Formula	Theory	Valence offset (film less substrate) [eV]	Conduction offset (film less substrate) [eV]
olivine-type BeAl2O4(100)/hexagonal BeO(10-10) interface	r2SCAN+rVV10 with HSE06 band edges	1.23	0.0408